Within r²SCAN, TaW intermetallic (P21/m, No. 11) is found to have a formation energy per atom of -0.07 eV per atom.